Computed values

Calculations on lead substituting for aluminum (next to 10 Al, 1 Mo and 1 Ta) in Ta-Mo-Co-Al compound TaMoCo3Al7 (P1) (1 out of 21) with PBEsol yield a DOS within ~0.4 eV of E_F of 0.713 states/eV per atom.
With r²SCAN, we obtain for cadmium substituting for silver in Sc-Co-Ag compound Sc5Co2Ag (Fmmm) (1 out of 4) a DOS within ~0.4 eV of E_F of 0.951 states/eV per atom.
Calculations on the Hf-Pt-Al compound HfPtAl (P31m) with SCAN+rVV10 yield a DOS within ~0.4 eV of E_F of 0.411 states/eV per atom.
With LDA, we obtain for strontium palladium silicide (SrPd4Si2) (P42/mnm) a DOS within ~0.4 eV of E_F of 0.462 states/eV per atom.